DFT-PBE run on monoclinic InGa3N2As2 [Pm, No. 6], +1% axial strain along [010] at fixed cross-section finished: electronic density of states near the Fermi level (within about 0.2 eV) = 0.128 states/eV per atom, E(ε) − E(0) = 0.711 meV/atom, applied uniaxial stress (σ > 0 for tension) = 1.269 GPa
DFT-PBE run on orthorhombic NiGe finished: electronic density of states near the Fermi level (within about 0.2 eV) = 0.304 states/eV per atom
DFT-PBEsol run on D023 HfAl3 [I4/mmm], +3% biaxial strain in the (110) plane, other dimensions held finished: electronic density of states near the Fermi level (within about 0.2 eV) = 0.285 states/eV per atom, E(ε) − E(0) = 24.94 meV/atom, mean in-plane stress σ∥ (positive = tensile) = 7.391 GPa
DFT-r2SCAN run on Pd4Se [P-421c], +1% biaxial strain in the (001) plane, other dimensions held finished: electronic density of states near the Fermi level (within about 0.2 eV) = 0.476 states/eV per atom, E(ε) − E(0) = 2.986 meV/atom, mean in-plane stress σ∥ (positive = tensile) = 2.996 GPa
DFT-r2SCAN run on orthorhombic Ag2CuIn [Pmm2, No. 25] finished: electronic density of states near the Fermi level (within about 0.2 eV) = 0.284 states/eV per atom
DFT-PBEsol run on trigonal CoCu2Al [P3m1, No. 156], under 10 GPa finished: electronic density of states near the Fermi level (within about 0.2 eV) = 0.723 states/eV per atom, mean carrier speed at the Fermi energy = 3.226 10⁵ m/s, spin polarization near the Fermi level = -22.53 %, largest on-site spin moment = 0.658 μ_B
DFT-PBE run on orthorhombic Ir2PtNiSi4 [Amm2, No. 38], (010)-plane biaxial strain: -1.2% finished: electronic density of states near the Fermi level (within about 0.2 eV) = 0.311 states/eV per atom
PW91 run on TiSe2, sheet, strained +1.2% along both in-plane axes finished: electronic density of states near the Fermi level (within about 0.2 eV) = 0.242 states/eV per atom, E(ε) − E(0) = 1.278 meV/atom, mean in-plane 2D stress (positive = tensile) = 0.873 N/m
DFT-PBE run on B2 NiAl [Pm-3m] finished: electronic density of states near the Fermi level (within about 0.2 eV) = 0.422 states/eV per atom, mean carrier speed at the Fermi energy = 7.313 10⁵ m/s
DFT-PBEsol run on trigonal ordered Si0.5Ge0.25Sn0.25 [P3m1, No. 156] finished: electronic density of states near the Fermi level (within about 0.2 eV) = 0.207 states/eV per atom
DFT (LDA) run on gamma-Nb4N3 [I4/mmm] finished: electronic density of states near the Fermi level (within about 0.2 eV) = 0.386 states/eV per atom
DFT-PBEsol run on rhombohedral Ni2NF [R3m, No. 160] finished: electronic density of states near the Fermi level (within about 0.2 eV) = 0.815 states/eV per atom, mean carrier speed at the Fermi energy = 1.833 10⁵ m/s, spin polarization near the Fermi level = -33.72 %, largest on-site spin moment = 0.469 μ_B
vdW-DF run on ThCr2Si2-type BaPd2As2 finished: electronic density of states near the Fermi level (within about 0.2 eV) = 0.485 states/eV per atom
DFT-r2SCAN run on orthorhombic BAl3Sb4 [Pmm2, No. 25], under 4.5 GPa finished: electronic density of states near the Fermi level (within about 0.2 eV) = 0.331 states/eV per atom
LDA (VWN) run on tetragonal In2SbBi [P4mm, No. 99] (remark: doubtful) finished: electronic density of states near the Fermi level (within about 0.2 eV) = 0.321 states/eV per atom
revTPSS run on hexagonal Pd6AlBBi [P-6, No. 174], ε_[0001] = -1.2%, uniaxial finished: electronic density of states near the Fermi level (within about 0.2 eV) = 0.310 states/eV per atom